formula	space group	theory	formation enthalpy [eV/atom]
Ni12Ga3Ge	P4/mmm	r²SCAN	-0.27